{"compound": "Mg3ZnZr4Bi4", "space_group": "I4mm, No. 107", "method": "PET-OMat-S (machine-learned potential)", "remark": "without LO-TO splitting", "highest zone-center phonon frequency [cm⁻¹]": 231}
{"compound": "MgLu2SnO6", "space_group": "R-3, No. 148", "system": "at the lattice parameters of MgLa2SnO6", "method": "r2SCAN meta-GGA", "remark": "without LO-TO splitting", "highest zone-center phonon frequency [cm⁻¹]": 630}
{"compound": "TiMoCu", "space_group": "P4/nmm, No. 129", "method": "DFT (PBEsol)", "remark": "without LO-TO splitting", "highest zone-center phonon frequency [cm⁻¹]": 292}
{"compound": "ferroelectric lithium tantalate", "method": "DFT (PBEsol)", "remark": "without LO-TO splitting", "highest zone-center phonon frequency [cm⁻¹]": 903}
{"compound": "TiIrBi", "space_group": "F-43m", "system": "at 2 GPa", "method": "HSE06 hybrid DFT", "remark": "without LO-TO splitting", "highest zone-center phonon frequency [cm⁻¹]": 215}
{"compound": "Ti3Rh2Pt", "space_group": "P4/mmm, No. 123", "method": "DFT (PBEsol)", "remark": "without LO-TO splitting", "highest zone-center phonon frequency [cm⁻¹]": 284}
{"compound": "Cu2InGaSe4", "space_group": "I-42m, No. 121", "method": "DFT-LDA", "remark": "without LO-TO splitting", "highest zone-center phonon frequency [cm⁻¹]": 258}
{"compound": "NbWCr2", "space_group": "Fm-3m, No. 225", "system": "at the lattice parameters of VWCr2", "method": "DFT (PBEsol)", "remark": "without LO-TO splitting", "highest zone-center phonon frequency [cm⁻¹]": 325}